{"formula": "Sn3Si6C", "sg": "Imm2", "xc": "DFT (PBEsol)", "volume [Å³ per atom]": 21.5}
{"formula": "Pt8Cu", "sg": "I4/mmm", "xc": "SevenNet-l3i5 (machine-learned potential)", "volume [Å³ per atom]": 15.4}
{"formula": "Cu2SiSe3", "sg": "Cmc21", "xc": "hybrid DFT (HSE06)", "volume [Å³ per atom]": 21.0}
{"formula": "AlCu3Ca2", "sg": "P63/mmc", "xc": "r²SCAN+D4", "volume [Å³ per atom]": 17.8}
{"formula": "Sc8Te3S5Se2", "sg": "P1", "xc": "MACE-MPA-0 (machine-learned potential)", "volume [Å³ per atom]": 22.4}
{"formula": "La2AsTe", "sg": "R-3m", "xc": "DFT (r2SCAN)", "volume [Å³ per atom]": 32.0}
{"formula": "In4Ag2RhBa", "sg": "R-3m", "xc": "DFT (r2SCAN)", "volume [Å³ per atom]": 24.4}
{"formula": "Zn2Rh4Sr3", "sg": "C2/m", "xc": "DFT (r2SCAN)", "volume [Å³ per atom]": 22.2}
{"formula": "MnGdSi", "sg": "P4/nmm", "xc": "DFT (PBEsol)", "volume [Å³ per atom]": 17.9}
{"formula": "Cr3Si4", "sg": "I4/mmm", "xc": "r²SCAN+rVV10", "volume [Å³ per atom]": 11.5}
{"formula": "LaBS3", "sg": "P21/m", "xc": "DFT (PBEsol)", "volume [Å³ per atom]": 20.9}
{"formula": "PdNbGe", "sg": "Pnma", "xc": "DFT (PBEsol)", "volume [Å³ per atom]": 15.5}
{"formula": "Al6Mo2Ti7Sc", "sg": "C2", "xc": "DFT (PBEsol)", "volume [Å³ per atom]": 16.0}
{"formula": "Li3PS3O", "sg": "Cm", "xc": "DFT (PBEsol)", "volume [Å³ per atom]": 16.7}
{"formula": "Li2CdGe", "sg": "Fm-3m", "xc": "DFT (PBEsol)", "volume [Å³ per atom]": 16.1}
{"formula": "SrPb3O4", "sg": "Cmmm", "xc": "hybrid DFT (HSE06)", "volume [Å³ per atom]": 17.6}